We ran r2SCAN on Pd solute at the Σ9(114)[1-10] STGB in bcc Mo (substituting for Mo 2.1 Å from the boundary plane, one solute atom per 0.84 nm²) (remark: this method missed its lab check) and found that its solute segregation energy, referenced to a substitutional site in bulk Mo (negative values favour segregation) is -0.69 eV.